First-principles data

r²SCAN run on InCdRh₂ in P4/mmm, #123 finished: formation energy from the elements = -0.38 eV atom⁻¹
r²SCAN run on Sn₂Ti₆O in Fm3̄m, #225 finished: D(E) averaged from about 0.2 eV below to about 0.2 eV above E_F = 1.231 states/eV per atom
GGA-PBEsol run on Ag₄ScY in C2/m, #12 finished: elastic Debye temperature θ_D = 273.7 K
HSEsol run on zinc-blende InP finished: calculated min. direct gap = 1.458 eV; vs experimental value: band gap = 1.3 eV (sphalerite)
GGA-PBEsol run on Cs₄Br₃I in Cmmm, #65 finished: average electron effective mass = 0.36 m0
r²SCAN run on Be₄CdS₂Se₃ in Imm2, #44, +3% strain applied along the [010] axis finished: static relative permittivity = 8.8
r²SCAN run on AlPdRhZr in I4̄m2, #119 finished: D(E) averaged from about 0.2 eV below to about 0.2 eV above E_F = 0.340 states/eV per atom, average Fermi velocity = 2.886 10⁵ m/s, orientationally averaged unscreened plasma frequency = 2.012 eV, free-carrier plasma energy in the ab plane = 1.767 eV, unscreened plasma frequency along c = 2.430 eV, direction-averaged ρλ = 42.77 10⁻¹⁶ Ω m²
LDA run on Rh₅Mg in P6̄2m, #189, (0001) plane strained biaxially by +2%, remaining dimensions unchanged finished: D(E) averaged from about 0.2 eV below to about 0.2 eV above E_F = 1.357 states/eV per atom
GAM run on NbS in P6₃/mmc, #194, starting from the wurtzite structure finished: average Fermi velocity = 3.465 10⁵ m/s, orientationally averaged unscreened plasma frequency = 5.369 eV, free-carrier plasma energy in the ab plane = 4.417 eV, unscreened plasma frequency along c = 6.889 eV, direction-averaged ρλ = 8.327 10⁻¹⁶ Ω m², bulk resistivity × MFP, basal plane = 11.02 10⁻¹⁶ Ω m²
r²SCAN-L run on Al₆VHf in P4/mmm, #123 finished: average volume per atom = 15.6 Å³/atom
GGA-PBEsol run on ZnCuYLa in F4̄3m, #216, at the lattice parameters of LaYAgZn finished: room-temperature resistivity = 81.1 μΩ·cm
WC run on Ag₄Ni in I4/m, #87 finished: D(E) averaged from about 0.4 eV below to about 0.4 eV above E_F = 0.653 states/eV per atom
PET-OMat-S (machine-learned potential) run on SnZn₃Te₄ in I4̄2m, #121 finished: lowest zone-center optical phonon frequency (negative if imaginary) = 34.39 cm⁻¹
r²SCAN run on YGaAl3N5 in Imm2 finished: lowest zone-center optical phonon frequency (negative if imaginary) = 89.83 cm⁻¹, mean clamped-ion dielectric constant = 5.167, directionally averaged long-wavelength refractive index = 2.273
LDA run on TlNa₂SbSe₄ in I4̄2m, #121 finished: average volume per atom = 27.8 Å³/atom
GGA-PBEsol run on AlPO4 in P21 finished: calculated band gap = 5.55 eV; vs experimental value: AlPO4 (phase not stated): optical gap = 8.1 eV
GGA-PBEsol run on TaS in I4₁md, #109 finished: room-temperature resistivity = 33.8 μΩ·cm
GGA-PBEsol run on KPF₆ in Fm3̄m, #225 (remark: doubtful) finished: mean distance between the potassium site and the 6 closest atoms = 2.617 Å
PET-OMat-S (machine-learned potential) run on NiO in R3̄m, #166, -3% [11̄00] uniaxial strain, lateral dimensions fixed finished: highest phonon frequency at q = 0 for the cell used in the calculation = 543.8 cm⁻¹, strain energy per atom = 8.231 meV/atom, applied uniaxial stress (σ > 0 for tension) = -9.570 GPa
SevenNet-l3i5 (machine-learned potential) run on CuNaSe in P6̄m2, #187 finished: elastic stiffness constant C44 = 4.73 GPa, isotropic Poisson ratio (VRH) = 0.342, polycrystalline longitudinal elastic wave velocity v_l = 3.692 km s⁻¹, transverse sound velocity v_t of the polycrystalline aggregate = 1.808 km s⁻¹, elastic Debye temperature θ_D = 219.3 K
HSE06+D3(BJ) run on GeGaSbSe in P3m1, #156 finished: formation energy from the elements = -0.24 eV atom⁻¹
mTASK run on AgGeNO in Pmmn, #59 finished: calculated band gap = 0.00 eV
optB88-vdW run on HfTi2S6 in R-3, on the lattice of HfZr2S6 (remark: doubtful: the cells may differ in a second way, such as a distortion that only some of them made, so their differences needn't come from the stated change; without LO-TO splitting) finished: highest optical phonon frequency at Γ = 321 cm⁻¹
HSE06+D3(BJ) run on rhombohedral MoS₂ finished: calculated min. direct gap = 2.171 eV